Simulation summary

[PBE+D4] ordered In0.25Al0.75N (space group No. 156), pressure: 8 GPa: electron effective mass = 0.29 m_e
[DFT (r2SCAN)] Ga4TeSeS2, sheet: electron effective mass = 0.21 m_e
[rSCAN] InGa2PAs2 (space group No. 44), (001) biaxial strain, ε = -3%: electron effective mass = 0.07 m_e
[GFN1-xTB (tight binding)] ordered Si0.5Ge0.5 (space group No. 156): electron effective mass = 0.32 m_e
[DFT (r2SCAN)] In2B3N3P2 (space group No. 8), pressure: 5 GPa: electron effective mass = 0.51 m_e
[DFT (r2SCAN)] Al2AsSb (space group Pmm2): electron effective mass = 0.24 m_e
[DFT (LDA)] Zn3InScO6 (space group No. 160): electron effective mass = 0.23 m_e
[GLLB-SC] Mg2Pb2SeTe3 (space group Fmm2): electron effective mass = 0.45 m_e
[rVV10] CsF (space group Fm-3m), on the lattice of TlF: electron effective mass = 0.53 m_e
[DFT (r2SCAN)] hafnium orthosilicate (space group No. 150): electron effective mass = 0.66 m_e
[DFT-PBEsol] ordered Ge0.4Si0.6O2 (space group No. 5): electron effective mass = 0.70 m_e
[DFT-PBEsol] ordered Mg0.25Zn0.75O (space group No. 38): electron effective mass = 0.22 m_e